With r2SCAN meta-GGA, we obtain for tetragonal La$_{2}$Ni$_{2}$Zn (P4/mbm, #127) a calculated electronic band gap of 0.00 eV. Calculations on SrSb2F10 (Cc) with r2SCAN+rVV10 yield a zz component of the Sr electric-field-gradient tensor in its principal axis system of -4.47 ×10²¹ V/m², an asymmetry parameter η of the Sr EFG tensor of 0.70, a modulus of the strontium nuclear quadrupole coupling e²Qq/h of 33.0 MHz and a highest Sr NQR frequency of 5.27 MHz.